Computed values

CaAuAs (P-6m2) by HSE12s => calculated band gap 0.00 eV
tetragonal Co2 Fe6 Mn1 Ni1 (#99), P4mm chemical order, 0% hetero-pairs by PBEsol+DMFT => calculated band gap 0.00 eV
Au, +2.4% strain applied along the [110] axis by HSEsol => calculated band gap 0.00 eV; vs measured: unstrained Au (Fm-3m): band gap = 0 eV (a metal, no gap)
orthorhombic Hf2 In1 O7 Y1 (#74), same cell size and shape as YInIr2O7 by hybrid DFT (HSE06) => calculated band gap 3.02 eV
trigonal C5 Mo2 Si2 Ta1 (#156) by hybrid DFT (HSE06) => calculated band gap 0.00 eV
tetragonal Fe3 Ni12 Pt1 (#123) by DFT-PBEsol => calculated band gap 0.00 eV
tetragonal N1 V1 (#139) by DFT-PBEsol (remark: doubtful: the cell isn't fully relaxed) => calculated band gap 0.00 eV; vs measured: N1 V1 (NaCl type, Fm-3m): band gap = 0 eV (a metal, no gap)
AlGa3Si4O14 (P1) by hybrid DFT (HSE06) => calculated band gap 6.14 eV
paramontroseite VO2 (#62), +1% strain applied along the [001] axis by DFT (r2SCAN) => calculated band gap 0.00 eV; vs measured: unstrained VO2 (monoclinic M1, P21/c): optical gap = 0.6 eV
monoclinic Au1 O6 Sb3 (#10), under 5 GPa pressure by WC => calculated band gap 0.40 eV
Ir2Ni3 (I4/mmm) by MN15-L => calculated band gap 0.00 eV
tetragonal Ba1 Hf1 O6 Pb2 (#99) by hybrid DFT (HSE06) => calculated band gap 1.44 eV
trigonal Al2 Ga1 O6 Sc1 (#164) by PBE0 => calculated band gap 5.90 eV
NbMo4Co (F-43m), on the lattice of NbFe4Co by DFT (r2SCAN) => calculated band gap 0.00 eV
CrCoGe (P63/mmc) by DFT (r2SCAN) => calculated band gap 0.00 eV
monoclinic Ba3 Ga4 Si2 (#12) by DFT (LDA) => calculated band gap 0.00 eV
tetragonal Co1 Ni2 Pt1 Si4 (#107), (001) biaxial strain, ε = +1.2% by r²SCAN+rVV10+SOC => calculated band gap 0.00 eV
orthorhombic Ir3 Ni4 Pd1 (#25) by DFT-PBEsol => calculated band gap 0.00 eV
monoclinic Cd1 Cs4 Mg1 Sn2 (#12) by PBEsol0 => calculated band gap 1.30 eV
orthorhombic Cd1 Ge1 Li2 Se2 Te2 (#42) by DFT-PBEsol => calculated band gap 0.49 eV
trigonal Al1 As1 B1 N1 (#156), same cell size and shape as AlBNP by optB86b-vdW => calculated band gap 0.00 eV
tetragonal Nb1 Pt5 Zn2 (#139) by DFT-PBEsol => calculated band gap 0.00 eV
Nb6Pt7 (R-3m) by HISS => calculated band gap 0.00 eV
Ti2InAl (P4/mmm), +0.8% biaxial strain in the (100) plane by DFT (LDA) => calculated band gap 0.00 eV